DFT results

Within PBEsol, Co4Ni in Immm is found to have a magnetic moment of 1.42 μB/atom.